We ran HSE06 hybrid DFT on the sodium silver gold selenide Na$_{2}$AgAuSe$_{2}$ (space group P$\bar{6}$m2) (remark: without LO-TO splitting) and found that its top zone-centre optical mode is 182 1/cm.
We ran HSE06 hybrid DFT on La$_{4}$ZnIn intermetallic (space group P4/mmm) and found that its calculated energy gap is 0.00 eV.
We ran r2SCAN meta-GGA on LiNbO3-type ZnTiO$_{3}$ (space group R3c) and found that its calculated energy gap is 3.28 eV. As measured, ZnTiO3 (R-3) has a band gap of 3.06 eV.
We ran HSE06 hybrid DFT on PtSn intermetallic (space group Pnma) and found that its D(E) averaged from about 0.4 eV below to about 0.4 eV above E$_{F}$ is 0.203 states/eV per atom and its largest normal-mode wavenumber at the simulation cell's Brillouin-zone center is 198.4 1/cm.
When Ag2ScGe (space group P4/mmm) is calculated with PET-OMat-S (machine-learned potential), the heat of formation is -0.29 eV atom⁻¹.
We ran r2SCAN meta-GGA on Cr$_{10}$MnCu intermetallic (space group C2/m) (remark: doubtful) and found that its ρ is 6.703 g cm⁻³, its mean nearest-neighbour distance is 2.563 Å, its lattice parameter a is 8.404 Å, its b lattice parameter is 5.982 Å, its c-axis lattice parameter is 6.634 Å and its lattice parameter β (conventional cell) is 108.5 deg.
We ran MS1 on HfTa$_{2}$Ru$_{3}$ intermetallic (space group P4/mmm) (lattice parameters set to HfZr$_{2}$Ru$_{3}$ values) and found that its calculated energy gap is 0.00 eV.
We ran r2SCAN meta-GGA on RhPdZnGa intermetallic (space group Cmm2) and found that its calculated energy gap is 0.00 eV.
When CaCsSCl (space group R3m) is calculated with DFT-LDA, the calculated energy gap is 2.96 eV.
We ran DFT-LDA on AgPtNiZn intermetallic (space group I$\bar{4}$m2) (remark: doubtful: it includes the strain energy of another functional's geometry) and found that its heat of formation is -0.10 eV atom⁻¹.
We ran MS2 on ScTiSnN (space group P63mc) and found that its D(E) averaged from about 0.2 eV below to about 0.2 eV above E$_{F}$ is 0.477 states/eV per atom.
When α′-CoFe (under biaxial strain of +2.4% in the (110) plane) is calculated with DFT (PBEsol), the D(E) averaged from about 0.2 eV below to about 0.2 eV above E$_{F}$ is 0.775 states/eV per atom, the ⟨v$_{F}$⟩ is 3.710 10⁵ m/s, the spin polarization near E$_{F}$ is -60.03 %, the largest local magnetic moment (spin contribution) is 2.799 μ_B, the elastic strain energy is 16.19 meV per atom and the ⟨σ$_{∥}$⟩ (tension positive) is 9.200 GPa. Measurements on unstrained CoFe (Pm-3m) find an ordered moment of 2.9 μB (for Fe, ordered alloy, neutron diffraction and magnetometer).